Simulation summary

Q: What does r2SCAN give for Ag3 Cl1 S1 (#221)?
A: The decomposition energy (negative if stable) is 90 meV atom⁻¹.